Relaxed structures from a DFT study of interstitial Si near the interface of HfO2/SiO2 on Si(001)

They can include metastable forms and reference structures, such as a clean host or a free molecule. Learned potentials proposed many of the starting structures, and made any amorphous part.

A periodic cell (H4Hf33O130Si123, charge +2), relaxed in r2SCAN:
290
Lattice="10.8885 0 0 0 10.8885 0 1.0762 -0.3654 37.9438" pbc="T T T"
O 2.878 2.782 0.124
O 8.336 8.15 0.154
Si 4.052 3.91 0.317
Si 9.472 9.312 0.283
Si 2.023 7.099 0.393
Si 4.113 9.437 0.411
Si 1.615 1.798 0.461
Si 7.208 7.026 0.498
Si 7.525 1.844 0.588
Si 9.195 3.622 0.611
Si 0.255 8.191 1.549
Si 2.842 0.097 1.616
Si 8.496 0.063 1.725
Si 5.689 2.824 1.666
Si 3.042 5.514 1.737
Si 5.643 8.25 1.74
Si 8.317 5.434 1.789
Si 0.115 2.826 1.875
Si 4.283 1.421 2.982
Si 9.793 6.837 2.998
Si 1.546 9.576 2.999
Si 1.574 4.213 3.088
Si 4.363 6.854 3.132
Si 7.045 9.617 3.052
Si 9.8 1.339 3.199
Si 6.944 4.151 3.159
Si 5.64 0.07 4.387
Si 2.94 2.781 4.379
Si 8.362 2.75 4.438
Si 0.222 5.539 4.448
Si 2.927 8.234 4.384
Si 8.415 8.208 4.369
Si 0.272 -0.011 4.493
Si 5.661 5.51 4.533
Si 1.62 1.411 5.788
Si 6.994 1.407 5.777
Si 4.266 4.123 5.798
Si 9.745 4.131 5.774
Si 1.583 6.892 5.78
Si 7.072 6.876 5.804
Si 9.749 9.539 5.791
Si 4.297 9.582 5.762
Si 8.375 0.039 7.103
Si 0.224 2.764 7.126
Si 5.647 2.768 7.133
Si 2.924 5.513 7.126
Si 5.672 8.227 7.132
Si 2.962 0.053 7.157
Si 8.404 5.486 7.16
Si 0.219 8.2 7.159
Si 4.328 1.411 8.515
Si 9.728 1.397 8.472
Si 7.008 4.117 8.491
Si 1.576 4.152 8.475
Si 4.306 6.845 8.489
Si 9.76 6.843 8.526
Si 1.582 9.564 8.498
Si 7.042 9.585 8.487
Si 11.065 0.011 9.825
Si 8.352 2.739 9.844
Si 2.964 2.817 9.816
Si 5.708 0.052 9.855
Si 5.659 5.479 9.855
Si 11.114 5.474 9.867
Si 2.96 8.212 9.855
Si 8.381 8.217 9.856
Si 1.574 1.416 11.056
Si 9.696 4.12 11.174
Si 1.592 6.846 11.211
Si 7.008 6.858 11.199
Si 4.373 9.564 11.19
Si 7.035 1.381 11.277
Si 4.324 4.127 11.254
Si 9.711 9.565 11.259
Si 2.99 0.128 12.378
Si 11.059 2.681 12.409
Si 8.368 5.515 12.546
Si 5.679 2.749 12.639
Si 2.969 5.525 12.587
Si 5.701 8.201 12.623
Si 11.111 8.197 12.569
Si 8.331 -0.019 12.692
Si 1.521 4.059 13.691
Si 1.692 9.632 13.696
Si 4.289 1.338 13.935
Si 9.793 1.347 13.911
Si 7.039 4.16 13.96
Si 9.743 6.849 13.952
Si 4.28 6.906 14.02
Si 7.008 9.502 14.164
Si 2.603 2.528 15.041
Si 0.571 0.19 15.118
Si 8.729 3.017 15.132
Si 10.944 5.197 15.073
Si 3.295 8.754 15.147
Si 5.086 10.406 15.234
Si 5.88 5.753 15.285
Si 8.229 7.86 15.484
O 1.569 1.389 15.626
O 9.847 4.1 15.697
O 7.051 6.773 15.8
H 0.839 5.802 16.176
O 8.071 2.28 16.444
O 2.995 3.396 16.373
O 11.185 10.193 16.492
H 5.336 -0.071 16.649
O 2.469 8.542 16.591
O 5.179 5.285 16.692
O 8.873 8.095 17.011
Si 1.283 9.282 17.412
Si 2.545 3.402 17.912
Si 7.828 2.678 17.972
O 9.986 5.89 18.019
O 6.409 3.443 18.115
O 1.025 3.974 18.13
Si 5.278 4.602 18.126
Si 9.799 7.487 18.192
O 11.245 8.202 18.19
O 2.634 1.896 18.476
O 9.175 3.436 18.512
O 2.011 10.193 18.543
O 3.774 4.211 18.634
Si 10.442 4.465 18.64
O 7.592 1.337 18.828
Si 2.038 0.695 19.332
O 5.869 5.592 19.291
O 11.4 1.134 19.741
O 9.134 7.72 19.703
O 6.604 10.073 20.01
Si 7.531 0.517 20.185
O 10.602 4.681 20.247
O 9.081 0.118 20.538
O 2.927 0.513 20.683
Si 6.256 5.166 20.794
Si 10.41 0.91 20.967
O 7.708 4.563 21.142
Si 9.234 7.899 21.296
Hf 5.99 8.777 21.308
O 5.172 4.102 21.405
O 6.982 1.341 21.476
O 3.22 5.814 21.642
O 6.192 6.609 21.572
O 10.015 2.282 21.804
Hf 9.582 4.32 21.797
O 10.246 8.919 21.905
O 4.135 8.338 21.985
O 7.804 8.388 21.994
O 2.708 3.191 22.062
Si 3.784 4.381 22.142
O 1.592 7.839 22.128
O 11.232 0.247 22.22
O 9.348 6.499 22.187
Si 3.012 7.228 22.371
Hf 2.936 1.109 22.526
O 5.786 10.065 22.859
O 11.107 4.658 23.144
Hf 0.757 9.312 23.192
Hf 7.449 6.602 23.291
Hf 6.769 0.949 23.376
O 4.65 1.631 23.541
O 2.726 10.134 23.485
O 1.461 1.813 23.648
O 8.53 -0.159 23.789
O 8.377 2.446 23.796
O 3.748 4.529 23.813
O 6.32 4.962 23.792
Hf 10.304 1.464 23.879
O 3.281 7.16 24.036
Hf 1.742 3.751 24.139
O 8.693 5.12 24.114
O 5.797 7.555 24.155
Hf 4.412 9.131 24.17
Hf 10.452 6.069 24.57
O 11.415 7.86 24.666
O 8.394 7.952 24.697
O 10.937 -0.235 24.797
Si 7.992 9.619 24.891
Hf 7.453 3.736 25.043
Hf 4.926 5.86 24.997
O 10.94 2.904 25.273
O 1.301 5.42 25.349
O 6.587 1.654 25.388
O 4.605 -0.153 25.583
Hf 4.524 2.219 25.588
O 2.657 2.937 25.82
O 5.478 3.962 25.961
Hf 2.04 7.226 26.064
O 3.602 8.582 26.053
O 6.738 6.154 26.294
O 8.865 9.703 26.338
O 9.778 6.067 26.433
O 3.641 5.941 26.521
Hf 10.717 10.446 26.814
Hf 6.325 -0.143 26.889
Hf 8.34 7.514 26.891
O 1.688 0.686 26.982
O 7.92 3.705 26.972
O 1.287 9.016 26.967
O 10.026 1.411 27.156
Hf 0.985 2.614 27.158
Hf 3.195 10.237 27.173
O 4.692 1.425 27.412
O 6.816 8.758 27.534
Hf 6.537 4.963 27.959
O 1.672 6.663 28.051
O 9.925 7.843 28.127
O 10.416 3.875 28.18
O 7.169 1.103 28.267
O 4.936 10.059 28.326
Hf 8.859 2.478 28.371
O 2.31 3.637 28.352
Hf 3.309 5.396 28.514
O 8.088 6.106 28.57
O 4.892 3.882 28.663
Hf 10.061 5.802 28.813
O 5.147 6.472 28.785
O 10.584 10.26 28.934
Hf 11.652 8.453 29.043
O 2.642 9.402 28.979
Hf 5.559 2.101 29.207
Hf 5.698 8.341 29.223
O 0.972 1.782 29.427
O 7.302 3.484 29.435
O 3.818 1.283 30.001
O 11.08 6.919 30.21
O 9.27 1.888 30.268
Hf 2.376 2.895 30.296
O 7.297 8.341 30.286
O 2.835 5.099 30.38
Hf 10.809 0.503 30.621
O 9.601 4.688 30.728
Hf 3.161 10.283 30.658
O 4.582 8.909 30.905
O 1.047 9.42 30.946
O 5.854 2.526 31.287
Hf 7.943 3.283 31.445
O 1.911 0.929 31.717
O 1.08 3.704 31.676
Si 7.68 8.487 31.847
Si 10.617 4.54 31.985
O 3.541 3.405 32.068
O 7.087 4.981 32.05
O 9.173 7.96 32.079
O 2.494 7.282 32.195
Hf 11.16 7.896 32.212
O 9.854 0.1 32.319
O 7.426 10.022 32.275
Hf 2.589 5.242 32.482
O 7.823 1.748 32.643
Si 4.85 2.616 32.584
O 11.28 5.858 32.648
O 6.508 7.638 32.693
O 3.106 9.876 32.794
O 4.739 6.004 32.908
Si 8.373 0.272 32.963
O 4.248 1.158 33.002
Hf 4.109 8.03 33.009
Si 2.736 0.542 33.122
O 9.749 3.65 33.06
Si 6.396 5.992 33.076
O 5.445 3.382 33.884
O 11.18 8.77 33.949
O 1.889 0.832 34.413
O 2.473 5.271 34.419
O 7.186 5.911 34.485
O 8.192 0.088 34.567
Si 9.966 3.484 34.751
O 3.451 7.663 34.806
O 11.502 2.965 35.066
O 8.775 2.53 35.225
O 9.264 7.51 35.217
O 3.468 2.627 35.337
O 9.607 4.961 35.273
Si 5.101 2.866 35.428
Si 10.749 8.19 35.401
O 6.176 1.625 35.541
Si 1.94 2.045 35.511
Si 8.471 6.119 35.488
Si 2.461 6.506 35.47
Si 7.785 1.282 35.593
O 11.84 7.035 35.7
O 5.447 3.88 36.644
O 10.818 9.274 36.617
O 2.883 5.939 36.915
O 1.845 1.361 36.961
O 7.841 6.061 36.969
O 8.161 0.831 37.075
H 5.833 9.638 37.136
H 10.739 3.663 37.211
O 4.107 7.934 37.864

A periodic cell (H4Hf33O130Si123, charge +1, net moment 1 μB), relaxed in r2SCAN:
290
Lattice="10.8885 0 0 0 10.8885 0 1.0762 -0.3654 37.9438" pbc="T T T"
O 2.855 2.729 0.129
O 8.323 8.105 0.189
Si 4.038 3.849 0.294
Si 9.464 9.262 0.287
Si 1.6 1.728 0.428
Si 2.013 7.05 0.393
Si 4.108 9.389 0.414
Si 7.203 6.968 0.5
Si 7.514 1.784 0.576
Si 9.181 3.567 0.602
Si 2.831 0.047 1.614
Si 0.245 8.14 1.552
Si 8.485 0.013 1.727
Si 5.676 2.77 1.652
Si 3.035 5.458 1.724
Si 5.634 8.194 1.738
Si 8.31 5.377 1.791
Si 0.102 2.761 1.852
Si 4.271 1.373 2.976
Si 9.783 6.785 2.997
Si 1.532 9.528 2.997
Si 7.031 9.566 3.048
Si 1.56 4.155 3.068
Si 4.347 6.802 3.126
Si 9.787 1.292 3.195
Si 6.928 4.097 3.153
Si 5.625 0.02 4.38
Si 2.924 2.733 4.37
Si 8.347 2.7 4.435
Si 0.212 5.483 4.437
Si 2.912 8.184 4.38
Si 8.4 8.158 4.364
Si 5.646 5.461 4.527
Si 0.257 10.831 4.489
Si 1.603 1.367 5.782
Si 6.977 1.358 5.773
Si 4.246 4.078 5.79
Si 9.729 4.085 5.768
Si 1.565 6.842 5.773
Si 7.054 6.83 5.798
Si 4.28 9.536 5.757
Si 9.73 9.493 5.785
Si 2.944 0.01 7.149
Si 8.356 -0.009 7.101
Si 0.207 2.72 7.122
Si 5.628 2.725 7.124
Si 2.904 5.467 7.122
Si 5.654 8.183 7.128
Si 11.087 8.153 7.15
Si 8.386 5.442 7.153
Si 4.306 1.374 8.507
Si 9.706 1.355 8.465
Si 1.554 4.11 8.476
Si 6.987 4.077 8.483
Si 4.285 6.803 8.482
Si 9.736 6.803 8.521
Si 1.559 9.522 8.486
Si 7.021 9.54 8.488
Si 5.685 0.019 9.846
Si 11.043 -0.031 9.816
Si 8.331 2.701 9.836
Si 2.945 2.778 9.817
Si 5.638 5.437 9.849
Si 2.936 8.173 9.842
Si 11.086 5.436 9.865
Si 8.357 8.169 9.86
Si 1.549 1.376 11.05
Si 9.666 4.084 11.173
Si 1.567 6.811 11.2
Si 6.98 6.809 11.207
Si 4.343 9.533 11.172
Si 7.009 1.352 11.27
Si 4.305 4.093 11.256
Si 9.689 9.527 11.251
Si 2.962 0.088 12.373
Si 11.038 2.65 12.4
Si 5.661 2.718 12.648
Si 2.944 5.498 12.579
Si 8.329 5.457 12.565
Si 5.664 8.177 12.602
Si 11.089 8.161 12.562
Si 8.306 -0.048 12.675
Si 1.5 4.029 13.683
Si 1.659 9.603 13.699
Si 4.258 1.306 13.925
Si 9.763 1.321 13.894
Si 9.714 6.812 13.935
Si 7.003 4.11 14.015
Si 4.236 6.905 14.004
Si 6.972 9.479 14.133
Si 2.583 2.502 15.04
Si 0.534 0.173 15.105
Si 10.923 5.171 15.06
Si 8.721 2.959 15.173
Si 3.256 8.749 15.17
Si 5.063 10.384 15.227
Si 5.827 5.759 15.272
Si 8.197 7.849 15.44
O 1.539 1.368 15.61
O 9.842 4.063 15.689
O 7.025 6.758 15.762
H 0.843 5.788 16.137
O 2.995 3.354 16.372
O 8.174 2.18 16.515
O 11.131 10.19 16.476
H 5.333 -0.087 16.635
O 2.439 8.589 16.624
O 5.065 5.397 16.677
O 8.834 8.128 16.948
Si 1.223 9.309 17.434
Si 2.527 3.404 17.912
O 6.414 3.526 17.862
O 9.945 5.908 17.896
Si 7.813 2.721 17.986
O 1.006 3.999 18.071
Si 5.26 4.637 18.069
Si 9.734 7.497 18.142
O 11.182 8.21 18.174
O 2.576 1.913 18.51
O 9.146 3.499 18.541
O 3.777 4.211 18.611
Si 10.432 4.525 18.591
O 1.894 10.245 18.572
O 7.417 1.527 18.981
O 5.93 5.571 19.232
Si 1.953 0.735 19.39
O 9.008 7.683 19.618
O 11.335 1.224 19.809
O 6.547 10.167 20.062
O 10.649 4.852 20.162
Si 7.418 0.64 20.307
O 8.988 0.325 20.608
O 2.845 0.527 20.725
Si 6.266 5.25 20.768
Si 10.331 1.08 21.042
Si 9.234 8.015 21.189
O 7.742 4.797 21.257
Hf 5.922 8.819 21.32
O 5.195 4.185 21.373
O 6.112 6.699 21.5
O 10.351 9.072 21.468
O 3.159 5.849 21.618
O 6.88 1.368 21.651
O 10.011 2.503 21.833
Hf 9.715 4.535 21.788
O 4.013 8.365 21.93
O 7.806 8.462 21.941
O 2.771 3.216 21.997
Si 3.793 4.436 22.108
O 9.433 6.671 22.161
O 1.452 7.828 22.241
O 11.091 0.399 22.321
Si 2.9 7.25 22.369
Hf 2.929 1.156 22.569
O 5.609 10.113 22.802
O 11.24 4.821 23.119
Hf 7.477 6.55 23.163
Hf 11.379 9.365 23.157
Hf 6.575 0.884 23.536
O 2.588 10.187 23.505
O 4.613 1.733 23.611
O 1.55 1.98 23.697
O 3.803 4.607 23.779
O 6.379 4.989 23.82
O 8.792 4.978 23.936
Hf 10.422 1.711 23.969
O 8.391 2.128 23.963
O 3.255 7.182 24.025
O 5.825 7.609 24.047
Hf 4.277 9.126 24.084
Hf 1.827 3.93 24.2
Hf 10.41 6.133 24.63
Si 8.834 9.321 24.556
O 8.473 7.61 24.7
O 11.396 7.93 24.73
O 10.886 0.011 24.834
O 7.41 10.25 24.789
Hf 7.491 3.681 25.026
Hf 5 5.949 25.015
O 10.987 3.122 25.316
O 4.71 -0.154 25.408
O 6.509 1.778 25.425
O 1.296 5.525 25.41
Hf 4.504 2.298 25.678
O 2.687 3.084 25.88
O 5.518 4.019 25.952
O 3.655 8.623 26.015
Hf 2.088 7.294 26.087
O 9.233 9.357 26.223
O 6.698 6.257 26.347
O 3.677 5.959 26.5
O 9.754 6.05 26.479
Hf 6.401 -0.123 26.74
Hf 10.813 10.516 26.841
O 1.767 0.782 26.907
O 7.965 3.761 26.925
Hf 8.372 7.501 26.929
O 1.385 9.093 27.019
O 10.072 1.473 27.123
Hf 3.255 10.313 27.105
Hf 1.007 2.71 27.217
O 4.663 1.213 27.405
O 6.887 8.942 27.544
Hf 6.534 4.965 27.954
O 7.243 1.16 28.067
O 1.926 6.859 28.122
O 10.403 3.922 28.214
O 10 7.779 28.245
Hf 8.879 2.481 28.366
O 2.273 3.812 28.353
O 4.926 3.836 28.582
Hf 3.437 5.498 28.557
O 8.075 6.117 28.608
O 5.241 6.553 28.783
Hf 10.02 5.793 28.938
O 10.656 10.295 28.886
O 2.858 9.695 29.016
Hf 0.845 8.454 29.085
Hf 5.626 1.968 29.22
Hf 5.81 8.489 29.307
O 0.957 1.867 29.366
O 7.321 3.453 29.424
O 5.49 -0.265 29.633
O 3.769 1.568 29.944
Hf 2.37 2.992 30.241
O 11.201 6.835 30.238
O 9.281 1.869 30.254
O 7.386 8.235 30.332
O 2.938 5.12 30.419
Hf 10.914 0.476 30.609
Hf 3.726 10.45 30.625
O 9.574 4.68 30.793
O 4.57 8.591 30.937
O 11.735 9.344 30.946
O 5.87 2.53 31.267
Hf 7.947 3.226 31.432
O 1.949 0.844 31.615
O 1.07 3.705 31.688
Si 7.725 8.395 31.908
Si 10.6 4.511 32.035
O 3.505 3.377 32.11
O 7.101 4.92 32.079
O 9.187 7.818 32.157
Hf 11.177 7.853 32.225
O 9.898 0.127 32.299
O 2.441 7.221 32.263
O 7.496 9.941 32.301
Si 4.838 2.593 32.533
Hf 2.547 5.195 32.508
O 7.804 1.688 32.64
O 11.253 5.805 32.73
O 6.535 7.577 32.742
O 3.198 9.826 32.72
O 4.259 1.082 32.825
Si 8.419 0.235 32.942
O 4.751 5.94 32.947
Si 2.729 0.461 33.018
Hf 4.102 7.954 32.973
O 9.755 3.575 33.089
Si 6.404 5.932 33.096
O 5.451 3.286 33.867
O 11.178 8.758 33.97
O 1.916 0.772 34.332
O 2.485 5.208 34.455
O 7.203 5.83 34.509
O 8.257 0.046 34.558
Si 9.978 3.421 34.763
O 3.459 7.624 34.824
O 11.511 2.879 35.075
O 9.275 7.452 35.25
O 3.489 2.517 35.322
O 8.781 2.487 35.267
O 9.636 4.899 35.301
Si 5.116 2.778 35.401
Si 10.759 8.147 35.401
O 6.194 1.543 35.538
Si 1.954 1.951 35.465
Si 8.491 6.053 35.492
Si 2.476 6.47 35.468
Si 7.807 1.217 35.582
O 11.853 7.001 35.72
O 5.443 3.796 36.627
O 10.809 9.226 36.633
O 1.859 1.259 36.92
O 2.88 5.892 36.926
O 7.855 5.994 36.98
O 8.16 0.755 37.074
H 5.829 9.591 37.142
H 10.739 3.616 37.212
O 4.096 7.891 37.885

A periodic cell (H4Hf33O130Si123), relaxed in r2SCAN:
290
Lattice="10.8885 0 0 0 10.8885 0 1.0762 -0.3654 37.9438" pbc="T T T"
O 2.843 2.742 0.166
O 8.309 8.115 0.212
Si 4.026 3.864 0.304
Si 9.449 9.275 0.285
Si 1.583 1.744 0.444
Si 1.999 7.064 0.386
Si 4.099 9.405 0.424
Si 7.181 6.981 0.499
Si 7.5 1.792 0.572
Si 9.169 3.576 0.61
Si 0.232 8.151 1.55
Si 2.819 0.06 1.622
Si 8.473 0.024 1.729
Si 5.666 2.78 1.657
Si 3.019 5.473 1.727
Si 5.622 8.206 1.749
Si 8.292 5.387 1.791
Si 0.086 2.773 1.869
Si 4.262 1.382 2.981
Si 9.771 6.794 2.994
Si 1.521 9.534 2.999
Si 1.55 4.167 3.075
Si 4.333 6.811 3.13
Si 7.023 9.577 3.054
Si 9.773 1.298 3.203
Si 6.918 4.104 3.158
Si 5.616 0.028 4.386
Si 2.916 2.742 4.375
Si 8.336 2.708 4.441
Si 0.199 5.493 4.441
Si 2.9 8.192 4.385
Si 8.392 8.165 4.367
Si 5.634 5.468 4.529
Si 0.248 10.837 4.492
Si 1.595 1.372 5.784
Si 6.968 1.363 5.779
Si 4.239 4.083 5.796
Si 9.721 4.09 5.772
Si 1.555 6.848 5.777
Si 7.046 6.834 5.799
Si 4.271 9.541 5.761
Si 9.724 9.497 5.789
Si 8.35 -0.006 7.104
Si 5.621 2.729 7.13
Si 11.088 2.724 7.125
Si 2.897 5.472 7.126
Si 5.647 8.186 7.13
Si 2.936 0.014 7.153
Si 8.377 5.446 7.156
Si 11.08 8.158 7.155
Si 4.3 1.375 8.509
Si 9.701 1.357 8.47
Si 1.549 4.112 8.477
Si 6.983 4.078 8.489
Si 4.28 6.804 8.486
Si 9.73 6.804 8.523
Si 1.554 9.524 8.492
Si 7.016 9.54 8.489
Si 5.681 0.019 9.846
Si 11.038 -0.029 9.821
Si 8.327 2.701 9.843
Si 2.941 2.78 9.818
Si 2.933 8.172 9.848
Si 5.634 5.438 9.855
Si 11.08 5.436 9.865
Si 8.352 8.168 9.862
Si 1.546 1.379 11.052
Si 9.666 4.083 11.178
Si 1.563 6.806 11.201
Si 6.98 6.805 11.212
Si 4.346 9.531 11.173
Si 7.003 1.349 11.274
Si 4.302 4.089 11.26
Si 9.683 9.526 11.253
Si 2.965 0.089 12.367
Si 11.039 2.651 12.407
Si 2.939 5.489 12.581
Si 8.33 5.453 12.573
Si 5.667 8.174 12.606
Si 11.084 8.157 12.559
Si 8.3 -0.052 12.679
Si 5.656 2.712 12.654
Si 1.504 4.021 13.698
Si 1.662 9.6 13.68
Si 4.252 1.298 13.932
Si 9.759 1.318 13.89
Si 9.718 6.809 13.941
Si 7.005 4.097 14.019
Si 4.239 6.893 13.998
Si 6.973 9.472 14.145
Si 0.529 0.158 15.089
Si 2.579 2.488 15.063
Si 10.927 5.169 15.07
Si 8.723 2.948 15.187
Si 3.249 8.731 15.154
Si 5.055 10.371 15.229
Si 5.827 5.745 15.27
Si 8.203 7.838 15.454
O 1.53 1.349 15.609
O 9.84 4.062 15.678
O 7.023 6.75 15.744
H 0.842 5.784 16.149
O 2.998 3.33 16.39
O 11.104 10.144 16.428
O 8.197 2.169 16.529
H 5.318 -0.101 16.637
O 2.411 8.544 16.584
O 5.072 5.377 16.669
O 8.831 8.093 16.962
Si 1.207 9.285 17.402
Si 2.562 3.381 17.947
O 6.463 3.54 17.855
O 9.968 5.89 17.924
Si 7.851 2.718 18.009
O 1.044 3.989 18.096
Si 5.296 4.637 18.075
Si 9.734 7.476 18.17
O 11.179 8.2 18.167
O 2.627 1.886 18.526
O 9.2 3.477 18.541
O 1.901 10.247 18.485
O 3.82 4.196 18.612
Si 10.473 4.515 18.635
O 7.435 1.532 18.999
O 5.963 5.593 19.211
Si 1.987 0.691 19.38
O 9.01 7.685 19.633
O 11.378 1.206 19.796
O 6.586 10.155 20.043
O 10.694 4.849 20.196
Si 7.46 0.62 20.315
O 9.039 0.309 20.575
O 2.859 0.363 20.692
Si 6.343 5.246 20.743
Si 10.372 1.072 21.034
O 7.813 4.729 21.157
Si 9.245 8.023 21.211
Hf 5.953 8.808 21.31
O 5.273 4.215 21.364
O 6.231 6.702 21.467
O 10.395 9.053 21.46
O 2.992 3.027 21.583
O 3.145 5.765 21.568
O 6.94 1.325 21.672
O 10.037 2.496 21.809
Hf 9.736 4.529 21.821
O 4.053 8.278 21.901
Si 3.798 4.328 21.995
O 7.837 8.511 21.967
O 9.42 6.667 22.162
O 1.491 7.792 22.227
O 11.144 0.398 22.308
Si 2.925 7.169 22.336
Hf 2.943 1.186 22.478
O 5.61 10.082 22.785
Hf 11.444 9.353 23.146
O 11.249 4.825 23.189
Hf 7.472 6.568 23.204
O 1.586 2.155 23.546
O 2.598 10.167 23.467
Hf 6.604 0.832 23.554
O 4.617 1.667 23.575
O 3.734 4.448 23.678
O 6.373 4.977 23.782
O 8.783 4.978 23.929
Hf 10.487 1.723 23.954
O 8.45 2.121 23.982
O 3.282 7.081 23.989
O 5.83 7.583 24.043
Hf 4.261 9.107 24.05
Hf 1.812 3.997 24.392
Si 8.886 9.329 24.553
Hf 10.374 6.162 24.65
O 8.514 7.612 24.704
O 11.434 7.925 24.72
O 10.986 0.043 24.832
O 7.441 10.205 24.765
Hf 7.476 3.658 25.017
Hf 4.982 5.9 24.983
O 4.73 -0.182 25.383
O 6.516 1.768 25.395
O 11.024 3.059 25.377
O 1.218 5.543 25.535
Hf 4.505 2.238 25.636
O 5.488 3.986 25.884
O 2.7 3.05 25.954
O 3.654 8.589 25.958
Hf 2.09 7.298 26.114
O 9.309 9.347 26.203
O 6.682 6.243 26.322
O 3.653 5.907 26.47
O 9.715 6.016 26.481
Hf 6.383 -0.191 26.791
Hf 10.872 10.519 26.842
O 7.927 3.747 26.922
O 1.796 0.766 26.994
Hf 8.388 7.519 26.952
O 1.411 9.068 27.047
Hf 3.357 10.259 27.115
O 10.07 1.442 27.174
Hf 1.01 2.659 27.297
O 4.659 1.22 27.394
O 7.019 8.939 27.575
Hf 6.528 4.993 27.953
O 7.208 1.145 28.097
O 1.962 6.866 28.145
O 10.366 3.904 28.243
O 10.036 7.75 28.235
Hf 8.835 2.46 28.359
O 2.234 3.831 28.4
O 4.919 3.872 28.565
Hf 3.454 5.495 28.565
O 8.073 6.114 28.624
O 5.215 6.601 28.739
Hf 10.012 5.777 28.948
O 10.675 10.278 28.892
O 2.905 9.659 29.044
Hf 0.87 8.449 29.096
Hf 5.59 1.959 29.225
Hf 5.666 8.606 29.198
O 0.928 1.879 29.414
O 7.293 3.453 29.43
O 5.469 -0.153 29.787
O 3.714 1.61 29.95
O 7.294 8.368 30.239
O 9.248 1.863 30.259
Hf 2.339 3.022 30.278
O 11.202 6.828 30.254
O 2.96 5.136 30.44
Hf 10.881 0.472 30.61
Hf 3.682 10.492 30.663
O 9.542 4.69 30.82
O 4.536 8.628 30.964
O 11.735 9.355 30.958
O 5.831 2.569 31.284
Hf 7.912 3.234 31.419
O 1.907 0.872 31.656
O 1.044 3.765 31.717
Si 7.657 8.451 31.801
Si 10.563 4.546 32.066
O 7.087 4.928 32.094
O 9.131 7.88 32.056
O 3.464 3.401 32.155
Hf 11.111 7.876 32.206
O 9.861 0.124 32.304
O 2.403 7.248 32.269
O 7.439 9.971 32.306
Si 4.806 2.62 32.549
Hf 2.517 5.234 32.508
O 7.784 1.714 32.658
O 6.515 7.595 32.679
O 11.191 5.847 32.77
O 3.164 9.853 32.766
Si 8.38 0.247 32.937
O 4.224 1.115 32.863
Hf 4.083 7.984 32.935
Si 2.696 0.486 33.049
O 4.731 5.964 32.95
O 9.742 3.591 33.121
Si 6.384 5.97 33.073
O 5.427 3.306 33.888
O 11.132 8.775 33.966
O 1.886 0.8 34.369
O 2.458 5.231 34.463
O 7.175 5.883 34.503
O 8.226 0.061 34.561
Si 9.953 3.443 34.781
O 3.45 7.653 34.825
O 11.487 2.91 35.12
O 8.767 2.499 35.302
O 9.595 4.914 35.333
O 9.256 7.47 35.27
O 3.468 2.543 35.366
Si 5.095 2.798 35.412
Si 10.741 8.164 35.396
Si 1.931 1.982 35.488
Si 8.456 6.079 35.49
Si 2.469 6.506 35.455
Si 7.785 1.229 35.584
O 6.173 1.564 35.566
O 11.846 7.036 35.739
O 5.427 3.813 36.647
O 10.783 9.245 36.639
O 1.836 1.284 36.948
O 2.869 5.916 36.922
O 7.816 6.024 36.984
O 8.138 0.756 37.081
H 10.744 3.637 37.233
H 5.824 9.609 37.157
O 4.088 7.908 37.904
